DFT results

| compound | theory | remark | adatom migration barrier for hopping in the most favourable direction [eV] | exchange diffusion barrier with a surface atom [eV] |
|---|---|---|---|---|
| a single W adatom on Cu(111) with Ag in a quarter of its top layer | RPBE | not checked against measurements; the added element's arrangement is assumed | 0.468 | 0.659 |